Calculated properties

* CaLaAsSe (space group R3m), (11-20) surface, 6.4 Å film: SevenNet-l3i5 (machine-learned potential) specific surface energy 0.9 J m⁻²
* trigonal MgLaNi2As2(11-20) surface (space group P-3m1), 8.2 Å film: DFT (r2SCAN) ⟨dNN⟩ 2.494 Å, geometric slab thickness excluding atomic radii 6.389 Å, min. internuclear distance 2.325 Å
* trigonal Pt7Ni2 (space group P-31m): EAM (force field) lowest zone-center optical phonon frequency (negative if imaginary) 65.09 cm-1
* Hf4GeSi (space group P4/mcc): TM (remark: doubtful) density of states N(E) averaged over approximately EF ± 0.4 eV 0.415 states/eV per atom
* In2Si2O7 (space group C2/m), Se substituting for In, 1 in 6: r2SCAN+rVV10 (remark: doubtful: it includes the strain energy of another functional's geometry) substitution energy E_sub 5.8 eV
* Cs2TiF6 (space group Fm-3m), V substituting for Ti, 1 in 4: DFT (LDA) (remark: doubtful: the run may have ended in a false, metastable or unconverged electronic or spin state) computed largest gap near EF 3.840 eV, computed energy of the lowest unoccupied state relative to the highest occupied state 0.000 eV
* hexagonal Mg3La3Au2In(10-10) surface (space group P-62m), 6.5 Å film: DFT (r2SCAN) density of states N(E) averaged over approximately EF ± 0.2 eV 1.040 states/eV per atom
* rhombohedral V6Fe7(10-11) surface (space group R-3m), 3.9 Å film: DFT (PBEsol) (remark: doubtful) specific surface energy 3.3 J m⁻²
* monoclinic Hf2ZrS4Se2 (space group C2), ultrathin sheet, 3 layers: HSE06+D3 electron affinity (EA) 5.0 eV
* Li4WO5 (space group P-1), Pb substituting for Li (site 2 of 5), 1 in 16: DFT (r2SCAN) substitution energy E_sub 5.7 eV
* Ca4PtAu, film, in (001) orientation,, about 11 Å thick (on the ordered crystal's own axes): hybrid DFT (HSE06) computed band gap 0.0 eV
* orthorhombic Ta3NbPt12 (space group Fmm2): hybrid DFT (HSE06) density of states N(E) averaged over approximately EF ± 0.4 eV 0.396 states/eV per atom
* ZrAgAl, film, in (100) orientation,, about 11 Å thick, with Cu for the outermost Ag: DFT (PBEsol) computed band gap 0.0 eV
* rhombohedral AgAl6(11-20) surface (space group R-3m), 7.2 Å film: EAM (force field) specific surface energy 1.1 J m⁻²
* TiNb3C2P2 (space group P3m1), S substituting for P (next to 3 Nb and 3 Ti), 1 in 8: DFT (r2SCAN) substitution energy E_sub -0.6 eV
* Rb2Ni3S4 (space group Fmmm), (110) surface, 10.0 Å film: r2SCAN+rVV10 WF 4.0 eV
* Ta5Nb3Mn4In4 (space group I4mm): MACE-MPA-0 (machine-learned potential) V/N 17 A^3/atom
* ScZr4N5, film, in (110) orientation,, about 10 Å thick ({210} on the underlying cubic axes), with O for the outermost N: DFT (PBEsol) ⟨dNN⟩ 2.172 Å, vertical height h between the lowest and highest atoms 8.995 Å, substituent–host NN distance in the slab 2.165 Å
* tetragonal Y4Ga2N(001) surface (space group I4/mmm), 22.3 Å film: DFT (LDA) (remark: doubtful: it includes the strain energy of another functional's geometry) specific surface energy 0.8 J m⁻²
* monoclinic In4AsSb3 (space group Pm), point defect V(As)^{0}, 32-atom cell, from the pure elements: DFT (r2SCAN) formation enthalpy 2.7 eV
* Cs2NaMnH6 (space group P-3m1): DFT (r2SCAN) maximum site-projected spin moment 1.724 μB
* tetragonal Ta2Ru3IrAl2 (space group P4mm), point defect V(Ta)^{0} (8-fold site), 32-atom cell, from the pure elements: DFT (PBEsol) formation enthalpy 3.3 eV
* YAl5N6 (space group P2/m): PET-MAD-S 1.6 (machine-learned potential) E_f -1.4 eV atom⁻¹
* monoclinic Hf3V2S10 (space group C2/m), ultrathin sheet, 1 layer: DFT (r2SCAN) density of states N(E) averaged over approximately EF ± 0.2 eV 0.335 states/eV per atom, spin polarisation near the Fermi level 92.00 %, maximum site-projected spin moment 1.102 μB